* SnS (P-1): r2SCAN+rVV10 Bader partial charge averaged over Sn sites 1.03 e, Bader partial charge averaged over S sites -1.03 e
* orthorhombic Ba2InSn3 (Fmmm): r2SCAN occupation n_5p per Ba atom 6.0, normalized first moment of the occupied Ba 5p projected density of states about EF -14.06 eV, occupation n_5s per In atom 1.3, normalized first moment of the occupied In 5s projected density of states about EF -6.00 eV, occupation n_5p per In atom 2.4, normalized first moment of the occupied In 5p projected density of states about EF -2.74 eV
* Tl2CdSiS4 (I-42m): r2SCAN+rVV10 calculated smallest direct gap including spin–orbit coupling (SOC) 1.13 eV
* Li3Sr2IrO6 (P-1): r2SCAN Li–O nearest-neighbor distance 1.91 Å, Ir–O nearest-neighbor distance 1.94 Å, Sr–O nearest-neighbor distance 2.45 Å
* monoclinic Pu2NI3 (C2/m): r2SCAN+rVV10 E above hull 0.0 meV per atom, cohesive energy (E_coh) 4.27 eV per atom, ρ 7.78 g/cm^3, formation energy per atom including spin-orbit coupling -1.479 eV per atom
* monoclinic SrNiReO6 (C2): r2SCAN+U occupation n_3d per Ni atom 8.0, centre of gravity of the occupied Ni 3d states with respect to the top of the valence band -3.19 eV, occupation n_5d per Re atom 3.8, centre of gravity of the occupied Re 5d states with respect to the top of the valence band -5.31 eV, occupation n_2p per O atom 4.9, centre of gravity of the occupied O 2p states with respect to the top of the valence band -2.80 eV
* Hf2CuAg3 (P4mm): r2SCAN volume-normalized absorption cross section of a small nanosphere in water (400–700 nm) 15 μm²/μm³, volume-normalized absorption cross section of a small nanosphere in water (700–1350 nm) 5.2 μm²/μm³
* orthorhombic MgGaSb (Pnma): r2SCAN CIE 1976 lightness 85, a* value -1, CIELAB b* (+ yellow, − blue) 1, CIELAB chroma C* 2